Relaxed structures from a DFT study of Sn on Zn's site at the threading screw (c-type) dislocation in ZnO (P63mc)

They can include metastable forms and reference structures, such as a clean host or a free molecule. Learned potentials proposed many of the starting structures, and made any amorphous part.

The defect in the dipole's cell (O336SnZn335, charge +1, net moment 1 μB), relaxed in r2SCAN:
672
Lattice="17.7143 -19.567 2.6031 20.9673 19.567 -2.603 0 0 10.4225" pbc="T T T"
O 27.657 12.121 -1.49
O 18.045 12.118 -1.411
O 16.44 14.914 -1.417
O 21.238 12.131 -1.276
O 24.45 12.142 -1.302
O 19.628 14.962 -1.186
Zn 14.752 10.253 -1.074
O 22.849 14.957 -1.12
Zn 16.385 7.485 -0.859
Zn 27.709 10.245 -0.905
Zn 16.378 13.007 -0.881
O 21.228 17.766 -0.868
Zn 26.06 7.476 -0.751
Zn 18 10.243 -0.802
Zn 19.599 7.442 -0.664
Zn 21.224 10.252 -0.679
Zn 24.457 10.265 -0.712
Zn 26.099 13.047 -0.709
Zn 19.614 13.057 -0.664
Zn 17.975 4.654 -0.573
Zn 22.835 7.458 -0.625
Zn 22.849 13.054 -0.606
Zn 17.984 15.85 -0.585
Zn 21.21 4.662 -0.457
Zn 24.451 4.67 -0.487
Zn 21.233 15.842 -0.428
Zn 19.6 1.881 -0.216
Zn 22.822 1.882 -0.182
O 5.13 4.663 -0.126
O 32.246 1.716 -0.04
Zn 21.188 -0.904 0.123
Zn 1.886 0.908 0.068
Zn 5.121 0.898 0.076
Zn 34.013 0.885 0.147
Zn 37.321 0.898 0.097
O 8.303 4.786 0.075
Zn 14.593 -0.891 0.186
Zn 24.424 -0.891 0.199
Zn 8.315 0.852 0.178
O 9.765 2.138 0.163
O 33.979 4.582 0.204
O 29.228 -1.946 0.288
Zn 27.606 -0.813 0.389
O 9.991 7.472 0.416
Zn 16.342 -3.67 0.522
Sn 31 -0.877 0.52
Zn 6.729 3.672 0.485
Zn 26.04 -3.661 0.623
O 11.645 4.656 0.599
O 11.595 10.276 0.571
O 30.946 -4.614 0.707
Zn 11.532 1.542 0.747
O 30.78 4.592 0.719
O 13.21 7.474 0.783
Zn 13.132 -3.596 0.856
Zn 32.445 3.491 0.893
Zn 9.825 3.931 0.917
Zn 8.278 6.587 0.851
O 29.249 7.429 0.944
O 14.808 10.278 0.907
Zn 27.626 -6.511 0.969
O 32.693 -1.903 1.019
O 8.286 -4.618 1.084
Zn 29.208 -3.776 1.088
O 13.44 1.997 1.077
O 14.826 4.698 1.138
O 16.419 7.47 1.12
O 27.64 10.238 1.073
O 16.412 13.092 1.09
Zn 11.571 -6.506 1.241
O 9.96 -1.719 1.194
O 27.584 4.656 1.23
Zn 11.534 6.531 1.214
O 26.005 7.461 1.223
O 18.02 10.274 1.174
Zn 30.863 -6.508 1.323
O 19.604 7.436 1.313
O 21.216 10.272 1.299
O 24.421 10.283 1.266
O 19.622 13.104 1.313
O 26.047 13.091 1.272
Zn 9.96 -9.329 1.386
O 5.108 -4.614 1.393
O 17.981 4.609 1.407
Zn 30.927 6.462 1.366
O 22.812 7.449 1.354
Zn 13.136 9.341 1.381
O 22.828 13.093 1.371
O 18.021 15.931 1.39
Zn 9.98 -3.696 1.503
O 29.107 1.841 1.522
O 21.196 4.619 1.523
O 24.416 4.628 1.495
Zn 14.743 12.136 1.536
O 21.229 15.899 1.549
Zn 8.359 -6.513 1.612
O 6.718 -1.811 1.566
O 35.696 -1.766 1.646
Zn 29.312 9.307 1.55
Zn 32.462 -3.773 1.658
O 3.503 -1.806 1.72
O 16.34 1.766 1.669
O 25.976 1.828 1.713
Zn 13.138 3.827 1.654
Zn 14.746 6.587 1.653
Zn 16.364 9.347 1.696
Zn 27.674 12.082 1.749
O 19.57 1.805 1.765
O 22.794 1.814 1.799
Zn 29.287 3.848 1.762
Zn 27.671 6.565 1.752
Zn 26.057 9.337 1.816
Zn 17.987 12.131 1.815
Zn 16.366 14.938 1.759
Zn 17.962 6.517 1.905
Zn 19.595 9.32 1.887
Zn 22.829 9.333 1.934
Zn 24.455 12.136 1.931
Zn 6.767 -3.74 1.995
Zn 16.321 3.719 1.998
Zn 21.202 6.528 2.023
Zn 24.439 6.539 1.986
Zn 21.215 12.129 1.955
O 17.924 -0.999 2.094
O 21.203 -0.983 2.107
O 1.878 0.985 2.051
O 5.14 0.988 2.064
O 37.288 0.996 2.08
Zn 26.061 3.767 2.131
Zn 19.594 14.93 2.052
Zn 22.842 14.918 2.112
Zn 3.516 -3.73 2.156
O 14.562 -1.052 2.219
O 24.482 -0.979 2.186
O 8.358 1.014 2.177
O 33.935 1.082 2.198
Zn 19.564 3.733 2.194
Zn 22.809 3.742 2.231
Zn 8.27 -0.924 2.264
Zn 34.068 -0.893 2.287
Zn 11.068 -0.649 2.25
Zn 14.615 0.956 2.289
O 19.586 -14.91 2.417
O 19.575 -3.758 2.379
O 22.835 -3.748 2.421
Zn 5.131 -0.953 2.422
O 27.75 -0.993 2.385
Zn 21.219 17.698 2.36
O 16.307 -14.925 2.505
O 16.322 -3.762 2.5
Zn 1.892 -0.944 2.463
Zn 37.327 -0.941 2.451
Zn 30.298 0.697 2.461
Zn 17.939 0.941 2.466
Zn 21.171 0.947 2.521
Zn 27.475 0.945 2.498
Zn 24.384 0.962 2.548
O 6.753 3.762 2.476
O 17.954 -12.139 2.616
O 21.209 -12.115 2.59
O 19.584 -9.329 2.635
O 17.961 -6.541 2.61
O 21.205 -6.527 2.567
O 26.087 -3.731 2.608
O 24.427 -12.063 2.716
O 16.34 -9.361 2.748
O 22.821 -9.298 2.676
O 24.46 -6.517 2.684
O 11.541 1.116 2.685
O 14.691 -12.155 2.806
O 14.724 -6.588 2.811
O 13.082 -3.808 2.843
Zn 19.559 -1.837 2.815
Zn 3.508 1.834 2.781
O 8.347 6.575 2.827
O 26.077 -9.307 2.87
O 27.692 -6.513 2.948
Zn 16.288 -1.816 2.853
Zn 22.817 -1.828 2.86
O 30.955 -1.073 2.875
Zn 6.723 1.831 2.897
Zn 35.681 1.827 2.866
O 32.42 3.811 2.874
O 9.949 3.854 2.869
Zn 17.971 -15.876 2.984
Zn 21.21 -15.879 2.972
O 13.098 -9.342 3.014
Zn 26.062 -1.813 3.037
O 11.463 -12.149 3.129
Zn 17.968 -4.634 3.124
Zn 21.193 -4.627 3.082
O 29.299 -3.739 3.057
Zn 5.103 4.639 3.095
Zn 14.73 -15.904 3.151
Zn 19.595 -13.082 3.167
Zn 22.813 -13.075 3.218
Zn 19.592 -7.45 3.23
O 11.496 -6.521 3.221
Zn 24.421 -4.619 3.196
Zn 9.819 1.923 3.203
O 11.596 6.501 3.197
Zn 16.362 -13.097 3.269
Zn 17.99 -10.285 3.292
Zn 21.203 -10.261 3.261
Zn 16.389 -7.482 3.345
Zn 22.807 -7.424 3.271
O 30.928 -6.481 3.306
Zn 14.775 -4.689 3.314
O 30.851 6.487 3.347
Zn 24.405 -10.22 3.387
O 9.889 -9.328 3.363
Zn 13.197 -1.946 3.405
Zn 32.593 1.956 3.417
Zn 8.253 4.687 3.381
Zn 34.123 4.658 3.382
O 13.2 9.296 3.361
Zn 13.13 -13.133 3.522
Zn 14.761 -10.293 3.476
Zn 26.022 -7.436 3.462
Zn 27.596 -4.638 3.502
O 9.776 -3.841 3.472
Zn 29.265 -1.841 3.469
O 29.252 9.306 3.53
O 14.821 12.103 3.514
Zn 27.64 -10.231 3.646
Zn 13.168 -7.472 3.642
O 8.26 -6.553 3.592
O 32.524 -3.61 3.623
O 13.134 3.582 3.622
O 14.782 6.457 3.627
Zn 9.921 7.451 3.634
O 29.09 3.937 3.695
O 27.587 6.597 3.726
O 16.41 9.281 3.674
O 27.639 12.108 3.727
O 16.496 14.886 3.73
Zn 11.555 -10.291 3.795
Zn 29.248 -7.423 3.767
Zn 11.55 -4.635 3.812
O 26.017 9.348 3.792
Zn 11.534 10.256 3.804
O 18.051 12.09 3.789
Zn 30.849 -4.634 3.936
Zn 11.472 4.643 3.852
O 17.997 6.459 3.884
O 19.629 9.28 3.864
O 22.83 9.308 3.913
O 21.24 12.124 3.934
O 24.445 12.155 3.908
Zn 9.957 -7.467 4.01
O 6.691 -3.647 3.984
O 11.355 -1.376 3.965
O 30.662 1.566 4.037
O 16.365 3.641 3.976
Zn 30.937 4.608 3.961
O 21.214 6.477 4.001
O 24.417 6.486 3.966
Zn 13.117 7.44 4.032
O 19.639 14.944 4.033
O 3.478 -3.671 4.135
O 26.018 3.664 4.12
Zn 14.75 10.232 4.142
O 22.855 14.961 4.091
O 8.194 -0.79 4.245
O 19.585 3.672 4.172
O 22.804 3.674 4.209
Zn 29.319 7.443 4.151
Zn 9.567 -2.145 4.339
O 34.063 -0.8 4.279
O 14.601 0.836 4.288
Zn 12.753 1.724 4.348
Zn 14.679 4.606 4.329
Zn 16.343 7.426 4.349
Zn 27.696 10.233 4.313
Zn 16.39 13.006 4.302
O 21.235 17.764 4.342
Zn 8.283 -4.766 4.366
Zn 32.337 -1.777 4.359
O 1.868 -0.884 4.441
O 5.074 -0.873 4.402
O 37.318 -0.878 4.427
O 17.928 0.885 4.442
Zn 17.985 10.219 4.401
O 27.521 0.824 4.455
O 21.178 0.89 4.498
O 24.395 0.885 4.524
Zn 28.842 2.241 4.545
Zn 27.56 4.837 4.534
Zn 19.578 7.432 4.542
Zn 26.017 7.517 4.471
Zn 21.211 10.247 4.531
Zn 24.438 10.283 4.502
Zn 19.607 13.039 4.543
Zn 26.094 13.06 4.503
Zn 5.115 -4.65 4.619
Zn 17.926 4.635 4.641
Zn 22.813 7.459 4.588
Zn 22.842 13.059 4.606
Zn 17.989 15.823 4.634
Zn 24.415 4.669 4.72
O 16.351 -1.881 4.842
O 19.6 -1.877 4.796
O 22.87 -1.872 4.841
Zn 35.656 -1.855 4.835
O 3.546 1.884 4.763
Zn 16.228 1.851 4.798
O 35.76 1.9 4.844
Zn 21.182 4.657 4.754
Zn 21.236 15.842 4.778
Zn 6.69 -1.868 4.889
O 6.837 1.87 4.881
O 17.962 -15.804 4.965
O 21.218 -15.809 4.953
Zn 3.486 -1.875 4.958
O 26.185 -1.852 5.022
Zn 19.536 1.874 4.988
Zn 22.775 1.885 5.042
O 14.704 -15.798 5.128
O 19.6 -13.032 5.145
O 17.969 -4.654 5.104
O 21.227 -4.645 5.062
O 10.168 1.889 5.134
Zn 25.974 1.903 5.053
O 5.164 4.653 5.078
O 16.348 -13.034 5.248
O 22.839 -13.02 5.199
O 21.222 -10.23 5.24
O 19.601 -7.443 5.209
O 24.498 -4.632 5.179
O 17.988 -10.259 5.269
O 16.383 -7.494 5.322
O 22.85 -7.422 5.25
O 14.794 -4.781 5.294
Zn 17.976 -0.894 5.315
Zn 21.218 -0.903 5.333
Zn 1.92 0.908 5.28
Zn 5.171 0.898 5.293
Zn 37.378 0.899 5.307
O 32.766 2.153 5.347
Zn 17.973 -17.728 5.39
O 24.457 -10.21 5.364
O 26.095 -7.43 5.44
O 13.329 -2.135 5.38
Zn 24.479 -0.894 5.4
Zn 14.777 -0.848 5.399
Zn 8.512 0.889 5.381
Zn 34.207 0.881 5.437
O 8.416 4.659 5.351
O 34.128 4.77 5.365
O 13.107 -13.012 5.496
O 14.731 -10.245 5.455
O 27.747 -4.628 5.477
O 29.579 -1.779 5.515
Zn 19.597 -14.937 5.648
O 27.698 -10.24 5.624
O 13.103 -7.467 5.625
Zn 19.596 -3.681 5.612
Zn 27.795 -0.848 5.583
O 10.005 7.455 5.614
Zn 16.368 -14.941 5.744
O 29.325 -7.449 5.747
Zn 16.364 -3.668 5.711
Zn 22.831 -3.68 5.652
Zn 6.752 3.667 5.717
Zn 21.206 -12.115 5.822
O 11.496 -10.268 5.775
Zn 17.992 -6.487 5.835
Zn 21.208 -6.48 5.801
O 11.45 -4.651 5.81
O 11.637 4.65 5.825
O 11.594 10.253 5.782
Zn 17.994 -12.139 5.85
Zn 19.6 -9.303 5.867
Zn 22.809 -9.282 5.913
Zn 24.438 -6.473 5.916
O 30.966 -4.669 5.909
Zn 26.065 -3.658 5.852
Zn 30.976 1.507 5.938
Zn 14.779 -12.126 6.026
Zn 24.399 -12.087 5.962
Zn 16.4 -9.344 5.981
O 9.883 -7.467 5.992
Zn 11.56 -1.547 5.959
O 30.834 4.647 5.955
Zn 8.334 6.498 6.045
O 13.199 7.445 6.008
Zn 26.036 -9.294 6.101
Zn 14.814 -6.586 6.062
Zn 13.269 -3.929 6.134
Zn 9.963 3.589 6.061
O 29.242 7.471 6.137
O 14.806 10.242 6.119
Zn 13.168 -9.336 6.242
Zn 27.658 -6.487 6.175
Zn 29.297 -3.654 6.201
Zn 32.644 3.875 6.244
O 8.265 -4.694 6.34
O 9.653 -1.994 6.283
O 14.806 4.611 6.302
O 16.405 7.431 6.325
O 27.652 10.286 6.293
O 16.469 12.961 6.28
Zn 11.566 -12.14 6.369
Zn 11.56 -6.528 6.423
O 32.574 -1.875 6.378
O 13.13 1.714 6.417
O 26.008 7.491 6.447
O 18.035 10.212 6.377
O 29.022 2.033 6.465
O 27.595 4.727 6.503
Zn 11.52 6.498 6.453
O 19.614 7.416 6.522
O 21.228 10.262 6.51
O 24.427 10.295 6.479
O 19.64 13.079 6.525
O 26.064 13.11 6.482
Zn 9.962 -9.335 6.594
Zn 30.859 -6.527 6.568
O 5.108 -4.601 6.599
O 17.985 4.61 6.624
Zn 30.92 6.532 6.557
O 22.822 7.444 6.566
Zn 13.134 9.315 6.594
O 22.843 13.096 6.584
O 18.041 15.895 6.627
Zn 13.111 3.69 6.719
O 21.213 4.611 6.734
O 24.433 4.619 6.7
Zn 14.753 12.104 6.73
Zn 32.515 -3.811 6.763
O 35.72 -1.815 6.822
O 16.373 1.809 6.795
Zn 14.734 6.506 6.826
Zn 29.318 9.342 6.761
O 21.256 15.897 6.758
Zn 8.347 -6.582 6.86
Zn 9.952 -3.825 6.861
O 3.511 -1.798 6.939
O 6.747 -1.762 6.862
Zn 16.363 9.309 6.898
Zn 30.943 -1.044 6.977
O 19.587 1.808 6.969
O 22.827 1.809 7.02
O 26.074 1.788 7.019
Zn 29.303 3.866 6.97
Zn 27.682 6.628 6.994
Zn 26.071 9.372 7.033
Zn 18.041 12.05 7.035
Zn 16.499 14.735 7.039
Zn 17.964 6.517 7.115
Zn 19.618 9.293 7.101
Zn 22.845 9.329 7.145
Zn 24.478 12.15 7.142
Zn 6.768 -3.714 7.195
Zn 16.323 3.739 7.221
Zn 21.215 6.518 7.235
Zn 24.451 6.533 7.194
Zn 21.242 12.118 7.167
O 17.958 -0.986 7.304
O 21.22 -0.98 7.315
O 1.909 0.988 7.263
O 5.178 1.002 7.277
O 37.338 0.988 7.293
Zn 26.084 3.748 7.332
Zn 19.642 14.905 7.256
Zn 22.873 14.922 7.323
O 18.009 -17.676 7.369
Zn 3.52 -3.724 7.373
O 14.735 -1.016 7.401
O 24.486 -0.986 7.382
Zn 34.081 -0.941 7.433
O 34.128 0.993 7.419
O 8.539 1.056 7.414
Zn 19.575 3.734 7.399
Zn 22.828 3.737 7.447
Zn 8.469 -0.952 7.487
Zn 12.026 0.636 7.468
Zn 14.82 0.921 7.488
O 19.614 -14.91 7.628
O 19.594 -3.751 7.593
O 22.846 -3.75 7.631
O 27.814 -0.992 7.596
Zn 37.318 -0.95 7.645
Zn 5.141 -0.937 7.649
O 31.057 0.726 7.621
Zn 27.828 1.024 7.645
Zn 21.274 17.695 7.572
O 16.355 -14.906 7.724
O 16.342 -3.759 7.702
Zn 1.893 -0.941 7.675
Zn 21.191 0.95 7.727
Zn 17.955 0.954 7.662
O 6.771 3.764 7.696
O 17.981 -12.129 7.829
O 21.232 -12.121 7.802
O 19.6 -9.329 7.846
O 17.976 -6.537 7.817
O 21.217 -6.531 7.779
O 26.099 -3.728 7.831
Zn 24.442 0.954 7.751
O 24.47 -12.113 7.938
O 22.84 -9.315 7.891
O 24.464 -6.519 7.895
O 11.55 -1.126 7.904
O 14.75 -12.084 8.006
O 16.367 -9.336 7.96
O 14.748 -6.571 8.039
Zn 19.585 -1.829 8.032
Zn 3.539 1.842 7.989
Zn 6.809 1.816 8.046
O 10.012 3.806 8.049
O 8.363 6.584 8.02
O 26.081 -9.324 8.079
O 13.145 -3.854 8.085
Zn 16.368 -1.829 8.127
Zn 22.83 -1.829 8.07
Zn 35.747 1.817 8.118
Zn 17.999 -15.878 8.2
Zn 21.236 -15.881 8.182
O 13.11 -9.317 8.223
O 27.691 -6.545 8.153
O 29.32 -3.8 8.191
Zn 26.082 -1.787 8.197
O 32.448 3.696 8.194
Zn 14.763 -15.888 8.342
Zn 17.989 -4.635 8.326
Zn 21.207 -4.63 8.294
Zn 5.121 4.632 8.317
Zn 19.613 -13.083 8.38
Zn 22.831 -13.088 8.435
O 11.488 -12.103 8.354
Zn 19.603 -7.451 8.441
O 11.496 -6.497 8.406
Zn 24.432 -4.619 8.409
Zn 13.274 -1.925 8.428
Zn 32.496 1.71 8.404
O 11.595 6.517 8.433
Zn 16.384 -13.08 8.478
Zn 18.005 -10.279 8.508
Zn 21.215 -10.266 8.473
Zn 22.817 -7.437 8.481
O 30.919 -6.519 8.545
Zn 8.316 4.682 8.518
O 30.84 6.458 8.543
Zn 24.422 -10.258 8.594
O 9.893 -9.289 8.575
Zn 16.413 -7.469 8.573
Zn 14.84 -4.687 8.601
Zn 9.899 1.943 8.612
O 13.201 9.321 8.574
Zn 14.786 -10.241 8.697
Zn 26.019 -7.453 8.669
Zn 27.616 -4.667 8.677
O 32.675 -3.975 8.737
Zn 29.144 -1.946 8.697
O 13.318 3.839 8.689
Zn 34.149 4.597 8.653
O 29.256 9.291 8.74
O 14.822 12.124 8.714
Zn 13.199 -13.003 8.762
Zn 13.171 -7.447 8.843
O 8.31 -6.456 8.835
O 9.956 -3.584 8.829
O 14.833 6.55 8.807
Zn 27.639 -10.256 8.856
Zn 9.919 7.457 8.856
O 16.424 9.326 8.878
Zn 11.561 -10.244 9.01
Zn 29.24 -7.449 8.987
O 31.137 -1.548 9.008
O 29.226 3.642 8.965
Zn 11.542 4.629 9.024
O 27.64 6.517 8.966
O 26.04 9.322 9.008
Zn 11.53 10.263 9.014
Zn 11.619 -4.642 9.064
Zn 30.862 -4.64 9.133
O 18.014 6.477 9.097
O 19.634 9.292 9.08
O 22.838 9.307 9.123
Zn 9.976 -7.435 9.243
O 6.728 -3.639 9.173
O 11.74 1.372 9.179
O 16.403 3.647 9.211
Zn 30.972 4.602 9.163
O 21.229 6.481 9.213
O 24.434 6.483 9.172
Zn 13.135 7.46 9.223
O 26.04 3.672 9.313
O 3.509 -3.668 9.351
O 19.616 3.674 9.379
O 22.831 3.678 9.425
Zn 29.338 7.439 9.39
Zn 8.409 -4.606 9.534
Zn 32.963 -2.262 9.455
Zn 10.321 -1.725 9.549
O 8.485 -0.831 9.486
O 34.24 -0.841 9.45
O 14.904 0.787 9.469
Zn 6.749 -7.421 9.559
O 5.164 -0.88 9.625
O 37.387 -0.873 9.628
O 18.019 0.873 9.641
Zn 13.528 2.142 9.556
Zn 14.808 4.764 9.586
O 1.917 -0.884 9.654
O 21.221 0.885 9.705
O 24.44 0.876 9.73
O 27.709 0.857 9.67
Zn 27.675 4.706 9.68
Zn 5.163 -4.63 9.833
O 19.566 -1.879 10.014
Zn 6.858 -1.848 9.992
O 3.507 1.887 9.97
O 6.748 1.887 10.034
Zn 29.194 2.046 10.004
O 16.269 -1.87 10.112
O 22.834 -1.878 10.053
Zn 35.785 -1.876 10.085
Zn 16.401 1.869 10.12
Zn 26.058 1.892 10.143
O 35.643 1.863 10.111
O 17.975 -15.806 10.181
O 21.232 -15.801 10.162
Zn 3.55 -1.867 10.16
O 26.098 -1.859 10.191
O 14.716 -15.817 10.334
O 17.936 -4.652 10.309
O 21.205 -4.649 10.274
O 19.595 -13.025 10.359
O 22.839 -13.025 10.414
O 19.58 -7.44 10.421
O 24.472 -4.64 10.39
O 12.943 -1.892 10.359
O 16.341 -13.033 10.46
O 17.967 -10.244 10.486
O 21.212 -10.23 10.452
O 16.337 -7.458 10.55
O 22.834 -7.426 10.459
Zn 17.931 -0.897 10.533
Zn 18.006 -17.73 10.607
O 24.448 -10.217 10.571
O 26.072 -7.446 10.648
O 14.681 -4.664 10.571
O 13.103 -13.067 10.741
O 14.718 -10.255 10.676
O 27.698 -4.668 10.664
O 27.695 -10.236 10.837
O 13.085 -7.465 10.823
Zn 19.573 -3.686 10.822
Zn 16.375 -14.941 10.943
Zn 19.609 -14.932 10.859
Zn 22.81 -3.686 10.864
Zn 21.207 -12.116 11.034
O 11.491 -10.278 10.989
O 29.313 -7.437 10.969
Zn 21.194 -6.483 11.011
O 11.458 -4.655 11.036
Zn 17.987 -12.13 11.06
Zn 19.591 -9.302 11.079
Zn 22.804 -9.286 11.12
Zn 17.973 -6.484 11.055
Zn 24.422 -6.479 11.126
Zn 24.409 -12.098 11.16
Zn 16.376 -9.32 11.195
O 9.893 -7.458 11.219
Zn 14.772 -12.137 11.251
Zn 26.025 -9.307 11.312
Zn 14.755 -6.507 11.26
Zn 13.159 -9.325 11.457
Zn 11.558 -12.151 11.573
O 17.963 -17.681 12.589
